First-principles data

PuAl3 (Pm-3m) by DFT (LDA) => volume 18.1 Å³/atom
CdGa₄Sb₄Se (R3m), +1.6% (0001) biaxial strain by N12-SX => theoretical smallest direct gap 0.651 eV
TeAsI (P3m1) by GW (G0W0 from r²SCAN) => theoretical band gap 1.50 eV
LaAuZnAs₂ (P3m1) by SCAN => theoretical band gap 0.00 eV
Li₅BiO₅ (C2/m) by DFT-HSE06 => lattice constant a 9.845 Å, lattice constant b 4.175 Å, lattice constant c 5.933 Å, density 4.677 g/cm³, mean distance to the nearest neighbour 1.977 Å, β of the conventional cell 109.5 °
La₃LuBiSb₃ (Amm2), +1.5% (001) biaxial strain by DFT-r2SCAN => lattice constant a 4.648 Å, lattice constant b 13.14 Å, lattice constant c 9.049 Å, density 7.006 g/cm³, mean distance to the nearest neighbour 3.210 Å, shortest distance from Bi to its first shell of neighbours 3.190 Å
CaCdOS (P6₃mc) by MN12-SX => theoretical smallest direct gap 2.716 eV
Ag₂BiSbO₄ (C2) by DFT-PBEsol => formation energy -0.78 eV/atom
RuCo2PdNi4 (P-4m2) by DFT-r2SCAN => density of states within about 0.2 eV of the Fermi level 0.717 states/eV per atom, spin polarisation near the Fermi level -47.39 %, largest spin moment on one atom 2.085 μB
BaAg₂SiSe₄ (I4̄2m) by DFT (LDA) (remark: doubtful: it includes the strain energy of another functional's geometry) => formation energy -0.73 eV/atom
InAl3P2Sb2 (Cmm2) by SG4 => formation energy -0.15 eV/atom
Sc6S2OSe6 (Imm2), -1.2% biaxial strain in the (001) plane by PET-MAD-S 1.6 (machine-learned potential) => energy relative to the unstrained cell 0.778 meV/atom, mean in-plane stress, positive in tension -0.245 GPa